crystal	space group	case	measured	theory	remark	result
Rh3Al4	R-3m	-	-	HISS	-	N(E) within ~0.4 eV of EF 0.345 states/eV per atom
InGa3Al3As7	Cm	-	-	vdW-DF3-opt2	-	computed energy gap between occupied and unoccupied states 0.105 eV
CuC4N2H4Cl2	C2/m	ultrathin sheet, N = 3 layers	-	r2SCAN+D3(BJ)	doubtful	electron band mass 7.95 mₑ
CaMnIrGe2(1 0 0)	I-4m2	slab thickness = 8.0 Å	-	r²SCAN	-	N(E) within ~0.2 eV of EF 0.443 states/eV per atom; DOS spin polarization near EF 11.41 %; highest spin moment of any atom 3.727 Bohr magnetons
Cd3ZnO4	Pmn21	Bi substituting for Cd (Bi(Cd)) (site 1 of 2), substitution level 1/12	-	r²SCAN	-	unit cell dimension a 7.158 Å; cell length b 6.115 Å; c 5.581 Å; average of the 4 shortest interatomic distances from the doping site 2.246 Å; per-atom volume change ΔV/V0 1.662 %
KIrS2(11-20)	R-3m	slab thickness = 9.3 Å	-	r²SCAN	-	mean distance to the closest neighbouring atom 2.518 Å; extent of the slab's atomic coordinates along the surface normal 8.551 Å; minimum interatomic distance 2.252 Å
TiNb2Mo	Fm-3m	-	-	optB88-vdW	-	N(E) within ~0.2 eV of EF 1.481 states/eV per atom; average Fermi velocity 4.468 10⁵ m/s
YCo2Si2	I4/mmm	-	-	HSE	doubtful: it includes the strain energy of another functional's geometry	formation energy per atom -0.69 eV per atom
Sb5Se8	F-43m	(001) surface, 5.8 Å film	-	r2SCAN+D4+SOC	-	vacuum work function 4.76 eV
SrBi2TiO6	R3	-	-	HSE	-	computed largest energy gap near the Fermi level 3.998 eV; computed energy gap between occupied and unoccupied states 3.998 eV
NbMoF6	P4/mmm	-	-	r²SCAN	-	unit cell dimension a 5.804 Å; c 4.089 Å; ρ_calc 3.652 g cm⁻³; mean distance to the closest neighbouring atom 2.046 Å; Nb–neighbour distance averaged over the 6 closest atoms 2.047 Å
Cd3ZnTe4	Pm	neutral vacant Cd site (Va(Cd)) (site 3 of 3), 32 atoms per supercell	-	r²SCAN	doubtful: the moment doesn't fit the electron count, so bands are partly filled on this k-mesh	net spin magnetic moment per cell 1.219 Bohr magnetons; highest spin moment of any atom 0.160 Bohr magnetons
ScNiGa2	Cmcm	(001) surface, 12.8 Å film	-	r²SCAN	-	vacuum work function 4.33 eV
YNbSe4	I41/a	-	-	TM	-	computed bandgap 0.54 eV
Mn2AlSi	P4/mmm	-	-	PET-OMat-S (machine-learned potential)	-	min. optical phonon freq. at Γ (imag. as negative) 188.5 cm-1
Zr2SnPtSe8	P3m1	S substituting for Se (S(Se)) (site 3 of 8), substitution level 1/32	-	HSE06+D3(BJ)	-	substitution energy E_sub -0.46 eV
KSmPdO3(1 0 0)	C2/m	slab thickness = 6.3 Å	-	GGA-PBEsol	-	computed bandgap 0.00 eV
Pd5Sn(1 0 0)	Cmmm	slab thickness = 8.0 Å	-	r²SCAN	-	N(E) within ~0.2 eV of EF 0.732 states/eV per atom
Sn3Si5	I-42m	neutral vacant Si site (Va(Si)) (next to 4 Si), 40 atoms per supercell	-	r²SCAN	-	average outward displacement of the defect's nearest neighbors -0.442 Å; maximum displacement of a host atom from its unrelaxed position 0.494 Å
GdVO4	I41/a	-	-	HSE	-	total magnetic moment per atom 1.17 μB/atom
In2O3(11-20)	R-3	slab thickness = 8.3 Å	In2O3 (Ia-3): ionisation energy = 8.15 eV	LDA	-	ionization energy 6.89 eV
Ir2O2F3(0 0 1)	C2/c	slab thickness = 10.8 Å	-	GGA-PBEsol	-	N(E) within ~0.2 eV of EF 0.662 states/eV per atom
HfZr2ZnO	Cmc21	-	-	MACE-MPA-0 (machine-learned potential)	-	volume 16.9 Å³ per atom
LaMoN2	P4/mmm	-	-	HISS	-	volume 14.1 Å³ per atom